DFT results

Task: estimate the r2SCAN+rVV10 result for the (101̄1) surface of Ti₄Ir₂Co in R3̄m, No. 166 (10.9 Å film) (remark: doubtful: the run may have ended in a false, metastable or unconverged electronic or spin state).
Answer: γ_surf 2.60 J m⁻²

Q: What does PET-OMat-S (machine-learned potential) give for the (100) surface of Hf2BN in Cmcm (8.3 Å film)?
A: The γ_surf is 2.38 J m⁻².

Q: What does r2SCAN give for the (100) surface of t-hafnium oxide (3.6 Å film) (remark: doubtful: the cells may differ in a second way, such as a distortion that only some of them made, so their differences needn't come from the stated change)?
A: The γ_surf is 1.12 J m⁻².

Task: estimate the MACE-MPA-0 (machine-learned potential) result for the (100) surface of Sr₃Ga₄ in Immm, No. 71 (10.7 Å film).
Answer: γ_surf 0.66 J m⁻²

Q: What does SevenNet-l3i5 (machine-learned potential) give for the (001) surface of MoCo2 in Cmcm (8.2 Å film)?
A: The γ_surf is 2.73 J m⁻².

Task: estimate the PET-OMAD-S (machine-learned potential) result for the (100) surface of Ca₂Ir₂Ga in Immm, No. 71 (8.0 Å film).
Answer: γ_surf 1.25 J m⁻²

Q: What does HSE06 give for the (112̄0) surface of Y₃AsS₂ in P3̄m1, No. 164 (7.9 Å film) (remark: doubtful: it includes the strain energy of another functional's geometry)?
A: The γ_surf is 1.20 J m⁻².

Q: What does SevenNet-0 (machine-learned potential) give for the (001) surface of NbW₂Mo₈ in C2/m, No. 12 (11.9 Å film)?
A: The γ_surf is 3.18 J m⁻².

Task: estimate the r2SCAN-L result for the (001) surface of CaPd₄Ge₂ in P4₂/mnm, No. 136 (7.7 Å film) (remark: doubtful: it includes the strain energy of another functional's geometry).
Answer: γ_surf 1.24 J m⁻²

Task: estimate the r2SCAN+rVV10 result for the (112̄0) surface of FePd₃ in R3̄m, No. 166 (4.1 Å film).
Answer: γ_surf 2.12 J m⁻²

Task: estimate the r2SCAN result for the (010) surface of WMoGeSi₃ in Cmcm, No. 63 (7.9 Å film).
Answer: γ_surf 2.17 J m⁻²

Q: What does PBEsol give for the (11-20) surface of NiAg2Cu4 in R3m (5.3 Å film)?
A: The γ_surf is 1.54 J m⁻².

Q: What does LDA give for the (001) surface of InGa₂AlS₆ in C2/c, No. 15 (6.2 Å film) (remark: doubtful: it includes the strain energy of another functional's geometry)?
A: The γ_surf is 0.48 J m⁻².

Q: What does PBEsol give for the (010) surface of RbAgHgSe₂ in C2/m, No. 12 (8.8 Å film)?
A: The γ_surf is 0.21 J m⁻².

Task: estimate the r2SCAN result for the (111) surface of Mg₂Sc₆O in Fm3̄m, No. 225 (15.6 Å film).
Answer: γ_surf 1.26 J m⁻²

Task: estimate the MACE-MPA-0 (machine-learned potential) result for the (100) surface of Pb₅S₃SeTe in Imm2, No. 44 (6.4 Å film).
Answer: γ_surf 0.42 J m⁻²

Task: estimate the PET-OMat-S (machine-learned potential) result for the (010) surface of Sc₂Ru₃Al in Cmmm, No. 65 (13.1 Å film).
Answer: γ_surf 1.69 J m⁻²

Task: estimate the PET-OMAD-S (machine-learned potential) result for the (001) surface of ZrAgAl in Cmcm, No. 63 (10.8 Å film).
Answer: γ_surf 1.46 J m⁻²

Q: What does LDA give for the (311) surface of ScRh₃ in Pm3̄m, No. 221 (3.5 Å film) (remark: doubtful: it includes the strain energy of another functional's geometry)?
A: The γ_surf is 2.80 J m⁻².

Q: What does HSE06 give for the (112̄0) surface of scandium monoxide in R3̄m, No. 166 (4.9 Å film) (remark: doubtful: it includes the strain energy of another functional's geometry)?
A: The γ_surf is 1.25 J m⁻².

Task: estimate the r2SCAN result for the (11-20) surface of ScMoO2 in R-3m (10.6 Å film) (remark: doubtful: the cells may differ in a second way, such as a distortion that only some of them made, so their differences needn't come from the stated change).
Answer: γ_surf 0.30 J m⁻²

Q: What does PBEsol give for the (101) surface of Pd2AgCu3 in P4/mmm (5.7 Å film)?
A: The γ_surf is 1.79 J m⁻².

Task: estimate the MACE-MPA-0 (machine-learned potential) result for the (001) surface of CoAl₁₂ in Im3̄, No. 204 (3.7 Å film).
Answer: γ_surf 1.03 J m⁻²

Q: What does r2SCAN+D3(BJ)-ATM give for the (010) surface of MgHg₂SSe₂ in Cmc2₁, No. 36 (10.9 Å film)?
A: The γ_surf is 0.38 J m⁻².

Q: What does PET-OMAD-S (machine-learned potential) give for the (100) surface of Sc₂Se₂Te in Immm, No. 71 (7.8 Å film)?
A: The γ_surf is 0.81 J m⁻².

Task: estimate the SOGGA result for the (001) surface of calcium hexafluorotitanate in Fm3̄m, No. 225 (8.2 Å film) (remark: doubtful: it includes the strain energy of another functional's geometry).
Answer: γ_surf 0.26 J m⁻²

Task: estimate the rMS-RPBEl result for the (100) surface of LiMgBN2 in I-4m2 (11.3 Å film) (remark: doubtful: it includes the strain energy of another functional's geometry).
Answer: γ_surf 0.62 J m⁻²

Q: What does r2SCAN give for the (110) surface of CaRhN in P4/mmm, No. 123 (12.6 Å film)?
A: The γ_surf is 0.85 J m⁻².

Task: estimate the PBEsol result for the (100) surface of eta-uranium trioxide (10.4 Å film).
Answer: γ_surf 0.70 J m⁻²

Task: estimate the PET-OMat-S (machine-learned potential) result for the (100) surface of Mn₃Ga₂Al in Cmmm, No. 65 (3.8 Å film).
Answer: γ_surf 1.47 J m⁻²

Task: estimate the N12 result for the (001) surface of Mg₅ZnGa₆ in Immm, No. 71 (12.7 Å film) (remark: doubtful: it includes the strain energy of another functional's geometry).
Answer: γ_surf 0.86 J m⁻²

Q: What does BEEF-vdW give for the (101̄0) surface of Zr₂NiZn₃ in P6₃/mmc, No. 194 (13.2 Å film) (remark: doubtful: it includes the strain energy of another functional's geometry)?
A: The γ_surf is 1.55 J m⁻².